Simulation summary

a (0 0 1)-oriented tetragonal Y$_{3}$ZrPt$_{12}$ surface (P4/mmm) was studied in r2SCAN, where its surface energy equals 1.91 J/m2. Within r2SCAN, rhombohedral LaZr$_{4}$(CN$_{2}$)$_{2}$N$_{5}$ (R3m) is found to have a formation energy of -1.32 eV/atom. a (1 1 0)-oriented Heusler Cu$_{2}$TiIn surface was studied in r2SCAN (remark: on (110), nearest to Ti), where its barrier to splitting adsorbed H2 in r2SCAN equals 0.33 eV and its transition-state energy for splitting H2 in r2SCAN equals -0.13 eV. Within G₀W₀@r2SCAN (with r2SCAN's spin-orbit coupling added), orthorhombic BaBeH$_{4}$ (Pnma) is found to have a computed least direct gap by G0W0 with spin-orbit coupling of 5.99 eV and a computed excess of the least direct gap over the band gap by G0W0 with spin-orbit coupling of 0.06 eV. a (2 1 0)-oriented cubic Ca$_{3}$B$_{2}$N$_{4}$ surface (Pm-3m) was studied in r2SCAN+rVV10 (remark: perhaps lowered by a distortion), where its surface energy equals 1.42 J/m2. Within HSE06, monoclinic Ca$_{4}$Ga$_{7}$AlO$_{16}$ (P2$_{1}$) is found to have a computed band gap of 5.02 eV. Within r2SCAN, cubic Nb$_{4}$RuRh$_{3}$Ge$_{4}$ (P-43m) is found to have a volume of 17.5 Å³/atom. trigonal Sc$_{3}$In$_{2}$N$_{2}$ (P-3m1) was studied in r2SCAN, where its magnetic moment equals 0.00 μB/atom. Within r2SCAN, rhombohedral NaY$_{4}$Th$_{3}$As$_{6}$Te$_{2}$ (R-3m) is found to have a bulk modulus of 67 GPa. triclinic Y$_{17}$FeMo$_{6}$O$_{36}$ (P1) was studied in r2SCAN+U (remark: the magnetic order is undecided), where its largest atomic moment equals 3.94 μB, its magnetisation equals 0.01 T and its lead of parallel spins over the best other order equals -26 meV per magnetic atom. Within r2SCAN+DMFT at 600 K with a fixed double counting, paramagnetic, orthorhombic Ni$_{6}$RuPt$_{5}$ (Pmmm) (double counting: fixed, kelvin: 600) is found to have a paramagnet's gap by DMFT of 0.0 eV and a mass enhancement by DMFT of 1.47. Within r2SCAN, a (1 1 2)-oriented orthorhombic Cr$_{2}$B surface (Fddd) is found to have a surface energy of 3.26 J/m2.